Calculated properties

We ran PBEsol ΔSCF on r2SCAN+rVV10 geometries on a Sn atom (bonded to 2 Cl, and to O of the surface) of intact adsorbed SnCl2 on (101)-oriented α-cristobalite SiO2 with a single-silanol surface concentration of 4.9 × 10¹⁴ cm⁻² (coverage 0.61 per nm²) (remark: its lab check passed, but had no case like this; its calibration, in a metal, may not carry over) and found that its binding energy Eb of the tin 3d5/2 level with respect to the vacuum level of the surface without adsorbates (calibrated to one measured line) is 492.99 eV. We ran HSE06 on the Be-C pair (Be_{Ga}–C_{O}) in β-gallium oxide (charge 0, spin 1/2, on the Ga site with 4 O at a mean 1.84 Å and the O site with 3 Ga at a mean 1.87 Å, about C1 symmetry, nucleus: Ga with 4 O at 1.81 to 2.01 Å, 2.83 Å from the atom with the most spin) (remark: this charge is never the stable one; the isotropic part lacks core polarization) and found that its gallium-69 hyperfine parameter along the principal axis of weakest coupling is 82.3 MHz, its middle principal value of A(⁶⁹Ga) by magnitude is 83.2 MHz and its largest-magnitude principal value of the ⁶⁹Ga hyperfine tensor is 101 MHz. We ran r2SCAN+rVV10 on the reaction SiHCl(g) + H* → SiH2Cl* (insertion in a surface bond) at a surface Si atom on H-covered 3C-SiC(001)(2×1) (1.52 nm² cell) and found that its bond distance of the new Si-Si bond in the product state is 2.33 angstrom and its new Si-H bond length in the product is 1.49 angstrom. We ran RPBE//r2SCAN+rVV10 on the reaction 1/2 N2(g) → N(surface) on (010)-oriented NiSi (Pnma axes, b shortest) with 10.6 nitrogen atoms per square nanometer adsorbed on its previously bare surface (1.13 nm² cell) (remark: not checked against measurements; a rebuilt layer, which a real surface needn't reach; the starting surface has a lower form) and found that its mean energy change of the reaction on going from zero to this coverage is -0.29 eV and its average reaction energy from 7.1 per nm² to this coverage is 0.22 eV. When the Y-H pair (Y_{Zr}–H_{i}) in monoclinic zirconia (charge -1, spin 1/2, about C1 symmetry, nucleus: Zr with 7 O at 2.03 to 2.29 Å, 3.32 Å from the atom with the most spin) is calculated with PBEsol on HSE06 geometries (remark: hardly checked against measurements for such a metal; this charge is never the stable one; the orbital term is left out, and may be large; the isotropic part lacks core polarization), the b(⁹¹Zr) (axial hf coupling, A∥ = a + 2b) is -1.75 MHz. We ran HSE06 on Ge on Si's site near the interface of amorphous SiO2 on amorphous InGaZnO4 (5.7 Å into the amorphous SiO2 from interface 2, at a site bonded to 4 O) (remark: one site in one model) and found that its net spin moment, q = 0 is 0.00 μB, its Ge–O bond length, the shortest bond of the Ge atom, in charge state 0 is 1.711 angstrom and its Q(Ge) from IAO analysis, charge state 0 is 1.71 e. When an O vacancy near the interface of a-Al2O3 on ML WSe2 (3.8 Å into the amorphous Al2O3 from interface 2, at a site bonded to 3 Al) is calculated with HSE06+D3(BJ) (remark: one site in one model; one charge is only metastable; not converged with the cell's size; a lower structure may be missing; this method missed its lab check; includes rebonding), the optical (+1 → +2) transition level above the monolayer WSe2 VBM is -0.52 eV, the reorganization energy in the final charge state, q = +1 → +2 is 2.66 eV and the ΔQ (+2/+1) is 9.5 amu^½ Å. We ran r2SCAN+rVV10//rev-vdW-DF2 on SiH2Cl on Si-terminated tetragonal WSi2(112) in the presence of preadsorbed chlorine (8.0 × 10¹⁴ atoms/cm²) (1.24 nm² cell) (remark: the same calculation in rev-vdW-DF2 missed its lab check on clean surfaces; the surface itself rearranges; the layer rearranges into a higher form than its reference, and a lower one may exist; the layer has a lower arrangement that the search missed; may include a further rebuilding of the surface) and found that its formation energy E_f with respect to gaseous SiH4, HCl and H2 is -1.16 eV and its adsorption energy relative to that on the clean surface (positive = destabilized) is 0.64 eV. We ran r²SCAN on cubic SrTiO3 (Pm-3m) with Ge on 3.7% of the Ti sites (6.2×10²⁰ cm⁻³) (periodic array of neutral dopants, at the undoped r2SCAN lattice, no spin-orbit coupling) (remark: not checked against measurements) and found that its shift with doping of the lowest-lying state of the split conduction band minimum (CBM) is 0.023 eV, its CB-edge spectral weight in the lowest split level is 88 %, its energy shift on doping of the second-lowest component of the split conduction band minimum is 0.230 eV and its spectral weight (split conduction band edge, 2nd-lowest level) is 9 %. When an O atom (of a hydroxyl; neighbours Zn at 1.99 Å (which has 4 O), Zn at 2.14 Å (5 O), In at 2.39 Å (6 O); H at 0.975 Å; 0.97 Å from the defect) at interstitial H (charge -1; as a hydroxyl; nearest metals Zn at 2.4 Å, In at 2.5 Å, Zn at 2.6 Å, In at 2.7 Å and Zn at 2.7 Å) in amorphous In-Zn oxide (In:Zn = 1:2) is calculated with r²SCAN (remark: not checked against measurements; a learned potential made the glass; it may ionize in a larger cell; metals trap two of the electrons, and in HSE06 such forms are almost never as stable as charge +1; without the cell's charged background, about 0.2 eV higher per unit of positive charge; with the core hole its sign may differ), the initial-state O 1s binding energy relative to the average for oxygen in the defect-free film is 0.78 eV and the O 1s binding energy shift in the initial-state approximation, relative to the same atom without the defect is 0.81 eV. We ran r2SCAN+rVV10//rev-vdW-DF2 on the reaction H2* → 2 H* on Ru(10-15) precovered with 1.8 chd per nm² (1.69 nm² cell, chd: 1,3-cyclohexadiene) (remark: the same calculation in rev-vdW-DF2 missed its lab check on clean surfaces' barriers; the clean surface's cell may differ in width) and found that its TS energy shift, covered minus clean surface, gas-referenced is -0.02 eV. When a Zn atom (bonded to 4 O; 2.90 Å from the defect) at interstitial H (charge +1; as a hydroxyl; nearest metals Zn at 2.3 Å, Zn at 2.4 Å, In at 2.5 Å, In at 2.7 Å and Zn at 2.9 Å) in amorphous In-Zn oxide (In:Zn = 1:5) is calculated with r²SCAN (remark: such values missed their lab check; a learned potential made the glass), the electric quadrupole interaction constant C_Q(⁶⁷Zn) is -20.3 MHz and the EFG tensor asymmetry is 0.63. When S on P's site next to a vacancy of In in zinc-blende InP (space group F-43m) (charge 0, spin 1, about Cs symmetry, nucleus: S with 3 In at 2.54 to 2.55 Å, part of the defect, 4.33 Å from the atom with the most spin) is calculated with r2SCAN on HSE06 geometries (remark: the ground state is unsure), the ³³S nuclear quadrupole coupling constant is 15.2 MHz and the Voronoi spin population of the atom is 0.011 electrons. We ran HSE06 on chlorine substituting for oxygen in amorphous gallium zinc oxide with Ga:Zn = 1:2 (remark: a learned potential made the glass; not checked against measurements; some of its traps are shallow in r2SCAN, and may ionise in a larger cell) and found that its standard deviation over sites of the Fermi level at which charge states +1 and -1 have equal formation energy is 0.25 eV. We ran r²SCAN on Al at the Hf position in hafnium diboride (space group P6/mmm) (rich limits set by the pure elements or spontaneous vacancies, ignoring other compounds) (remark: not checked against measurements; may not be converged with the cell's size) and found that its defect formation energy of dissolved Al, Hf-rich chemical potentials, bulk Al reference is 3.62 eV and its defect formation energy of dissolved Al, B-rich chemical potentials, bulk Al reference is 0.41 eV. We ran HSE06 on r2SCAN geometries on an H atom (of a hydroxyl; nearest O at 1.042 and 1.46 Å; its O has In at 2.12 Å (which has 5 O), In at 2.25 Å (6 O), In at 2.44 Å (6 O)) at interstitial H (charge +1; as a hydroxyl; nearest metals In at 2.6 Å, In at 2.6 Å, In at 2.7 Å, In at 2.7 Å and In at 2.8 Å) in amorphous In-Ga-Zn oxide (In:Ga:Zn = 5:1:3) (remark: such values missed their lab check, which had only other elements; a learned potential made the glass) and found that its ²H quadrupole coupling constant C_Q is 0.111 MHz and its EFG tensor asymmetry is 0.11. We ran RPBE on rescaled r2SCAN geometries on one helium atom introduced into the amorphous WSi2 structure (in one cell, at the most stable site, with nearby atoms Si 2.50, Si 2.50, Si 2.58, Si 2.59, Si 2.61, Si 2.62, Si 2.62, W 2.94, W 2.95, W 3.32, W 3.32, W 3.52 Å away, without zero-point energy) (remark: not checked against measurements; a learned potential made the glass) and found that its E_sol at the most favorable site per atom, from gaseous He is 1.36 eV. When an O atom (bonded to 1 In and 2 Zn; 3.14 Å from the defect) at an O vacancy (charge +2; the missing O was bonded to 2 In and 1 Ga; nearest metals In at 2.1 Å, In at 2.4 Å, Ga at 2.8 Å, Ga at 3.1 Å and Zn at 3.3 Å) in a-In–Ga–Zn–O with cation ratio In:Ga:Zn = 2:3:1 is calculated with r²SCAN (remark: not checked against measurements; a learned potential made the glass; includes a lasting rearrangement of the glass; without the cell's charged background, about 0.2 eV higher per unit of positive charge; with the core hole its sign may differ), the initial-state O 1s binding energy relative to the average for oxygen in the defect-free film is -0.13 eV and the O 1s binding energy shift in the initial-state approximation, relative to the same atom without the defect is 0.17 eV. We ran LAK on r2SCAN geometries on heavily doped CdTe (F-43m) with 3.12% substitution of Te by Sb ([Sb] = 4.5×10²⁰ cm⁻³) (periodic array of neutral dopants, at the undoped r2SCAN+rVV10 lattice, no spin-orbit coupling) (remark: not checked against measurements) and found that its εv − εF for the undoped host with a jellium background at matched hole concentration is 0.125 eV. When interstitial O atom in the vicinity of the a-HfO2/a-Al2O3 interface (0.3 Å into the amorphous Al2O3 from interface 2, bonded to 2 Al + 1 Hf at charge 0, bonded to 2 Al + 1 Hf at charge -2) is calculated with r²SCAN (remark: one site in one model; includes a wider rearrangement of the stack; the defect moves or rebonds away from this site; not converged with the cell's size; the same calculation in HSE06 missed its lab check), the E(0/-2) − EV, with EV of amorphous HfO2 is 1.15 eV. When Ir at the Sc position in cubic scandium oxide (space group Ia-3) (on the 8a site with 6 O neighbours at a mean 2.12 Å) is calculated with r2SCAN with HSE06 band edges (remark: a further charge may be stable), the most positive stable charge state is 3 e and the lowest stable net charge is -4 e. When the reaction Ge-O + HBr → Ge-Br + H-O of one molecule with one Ge-O bond in amorphous GeO2 (at one 1.74 Å bond picked for a low product, with the attacked Ge bonded to 4 O, and the leaving O to 2 Ge at an angle of 136° to the bond) is calculated with r2SCAN on r2SCAN+rVV10 geometries (remark: barely checked against measurements; a learned potential made the glass; probably about 0.2 eV too low, to judge by coupled cluster on molecules; the attacked bond doesn't fully break), the E(TS) − E(free molecule) − E(empty glass) is 0.40 eV and the E_act with respect to the molecule's most favorable state next to the bond is 0.57 eV. We ran PBEsol on Br_{i} diffusion in zinc-blende aluminum arsenide (path: the lowest for long-range travel, charge +1) (remark: not checked against measurements) and found that its barrier height for migration is 1.29 eV, its migration volume (positive if pressure raises the barrier) is 4.8 Å³, its dE_m/dε for in-plane biaxial strain, (001) plane (ε > 0 in tension, min. over orientations) is -63 meV/%, its rate of change of the diffusion barrier with equibiaxial tensile strain in the (001) plane, highest value over orientations is 61 meV/%, its lowest (signed) strain coefficient of the migration energy among orientations, under uniaxial tension along [110] is -36 meV/% and its highest change in migration barrier per unit tensile strain over all orientations, uniaxial stress along [110] is 30 meV/%. We ran PBEsol ΔSCF on HSE06 geometries on a C atom (bonded to 1 H at 1.09 Å, 1 C at 1.70 Å and 2 Si at 1.86 to 1.87 Å; 3.8 Å from the defect's centre; 0.1 Å into the amorphous SiO2 from the interface at the Si face (0001) of 4H-SiC) at an O vacancy (charge +2; 2.7 Å into the amorphous SiO2 from the interface at the Si face (0001) of 4H-SiC) in a stack of SiO2 on 4H-SiC(0001) and (000-1) (remark: atoms' shifts narrowly missed their lab check; one small model of the interface; a final state kept from drawing electrons into an empty level; includes this model's interface dipole) and found that its C 1s CLS, final-state part (ref. mean line inside defect-free 4H-SiC) is -0.14 eV.